{"formula": "ZnAl2SnAs4", "sg": "I-42m", "xc": "PBEsol, with the gap widened to HSE06's", "electronic permittivity with the gap widened to HSE06's": 10.1, "static permittivity with the gap widened to HSE06's": 12.1}